Simulation summary

At the r2SCAN+rVV10 level, RbK₅As₂ (space group P3m1, No. 156) shows an average electron effective mass of 0.17 m₀.
At the DFT-r2SCAN level, LiCuGa2Se4 (space group I-42m) shows an average electron effective mass of 0.17 m₀.